ordered Ba0.5Sr0.5PdSiGe2 (Amm2) by HSE06 (remark: doubtful: it includes the strain energy of another functional's geometry) → energy of mixing from BaPdSiGe2 and SrPdSiGe2 in the I4mm structure 1.797 meV/atom